Computed values

## ZrSiO4 (I4_1/amd, No. 141), Si-site Se (Se_Si), 1 of 6 replaced
SCAN results
remark: doubtful: it includes the strain energy of another functional's geometry
energy of substitution: 8.56 eV

## LiTaO3 (Cmcm), Sn substituting for Ta, 1 in 6
WC results
remark: doubtful: it includes the strain energy of another functional's geometry
energy of substitution: 6.93 eV

## NaCl-type HfC, C-site Br (Br_C), 1 of 16 replaced
PET-MAD-S 1.6 (machine-learned potential) results
energy of substitution: 2.21 eV

## Rb4Au2SbBi (Amm2, No. 38), Au-site Mn (Mn_Au), 1 of 8 replaced
r²SCAN results
energy of substitution: 1.21 eV

## Ru2SrGeP (I4mm, No. 107), Ru-site Co (Co_Ru), 1 of 10 replaced
HSE results
energy of substitution: 1.03 eV

## Sn3Sb2Se6 (P-31m, No. 162), Sn-site Cu (Cu_Sn) (site 2 of 2), 1 of 9 replaced
vdW-DF-cx results
remark: doubtful: it includes the strain energy of another functional's geometry
energy of substitution: 1.42 eV

## Zn2BaSb2 (I4/mmm, No. 139), Sb-site Te (Te_Sb), 1 of 10 replaced
WC results
remark: doubtful: it includes the strain energy of another functional's geometry
energy of substitution: -0.26 eV

## VBa2N3 (Cmce, No. 64), N-site As (As_N) (site 2 of 3), 1 of 12 replaced
MS2 results
remark: doubtful: it includes the strain energy of another functional's geometry
energy of substitution: 1.03 eV

## ZnCu3 (P6_3/mmc, No. 194), Zn-site Al (Al_Zn), 1 of 6 replaced
PET-OMat-S (machine-learned potential) results
energy of substitution: -0.50 eV

## MoTaAs2 (P-3m1, No. 164), Mo-site Nb (Nb_Mo), 1 of 9 replaced
PET-OMat-S (machine-learned potential) results
energy of substitution: -0.89 eV

## Fe2AlGe (Fm-3m), Co substituting for Fe, 1 in 16
SevenNet-l3i5 (machine-learned potential) results
energy of substitution: -0.25 eV

## ZrZn3 (Pm-3m), Sc substituting for Zr, 1 in 8
optB88-vdW results
remark: doubtful: it includes the strain energy of another functional's geometry
energy of substitution: -0.04 eV

## Pd6Sn2Te (P-62m), Fe substituting for Pd (13-fold site), 1 in 18
GGA-PBEsol results
remark: doubtful
energy of substitution: 1.53 eV

## Al3Ga4N3P4 (Cm, No. 8), N-site S (S_N) (next to 4 Al), 1 of 9 replaced
MACE-MPA-0 (machine-learned potential) results
energy of substitution: -0.20 eV

## Ru2SnPbO6 (R3, No. 146), Ru-site Cr (Cr_Ru) (site 1 of 2), 1 of 6 replaced
r²SCAN results
energy of substitution: -3.69 eV

## ZnRuMnV (F-43m, No. 216), Zn-site Hg (Hg_Zn), 1 of 8 replaced
GGA-PBEsol results
remark: doubtful
energy of substitution: 1.48 eV

## Ti7HfC2N2 (Pmm2, No. 25), N-site O (O_N) (next to 2 Hf and 4 Ti), 1 of 6 replaced
r²SCAN results
energy of substitution: -1.58 eV

## BaSe3 (P2_12_12, No. 18), Se-site Br (Br_Se) (site 2 of 3), 1 of 24 replaced
DFT-LDA results
remark: doubtful: it includes the strain energy of another functional's geometry
energy of substitution: -1.28 eV

## SrScSb (P4/nmm), Ti substituting for Sc, 1 in 8
PET-OMat-S (machine-learned potential) results
energy of substitution: 0.63 eV

## tolovkite (IrSbS) (P213), Br substituting for S, 1 in 8
GGA-PBEsol results
energy of substitution: 2.00 eV

## Ga2TaTi3N2 (P3m1, No. 156), Ga-site Sn (Sn_Ga) (next to 6 Ga and 6 Ti), 1 of 8 replaced
r²SCAN results
energy of substitution: 0.49 eV

## HfRh3Ge2 (P63/mmc), Nb substituting for Hf, 1 in 6
r²SCAN results
energy of substitution: 1.47 eV

## Zn3Zr4Hf (P4/mmm, No. 123), Zr-site Ti (Ti_Zr) (next to 4 Hf, 4 Zn and 4 Zr), 1 of 16 replaced
HSE results
remark: doubtful: it includes the strain energy of another functional's geometry
energy of substitution: 0.25 eV

## Zn2HgS3 (R3m, No. 160), Zn-site Al (Al_Zn) (site 1 of 2), 1 of 8 replaced
r²SCAN results
energy of substitution: 0.46 eV